DFT results

Q: What does PET-OMat-S (machine-learned potential) give for Al2In2NSb3 (space group Pmm2)?
A: The incompressibility is 49 GPa.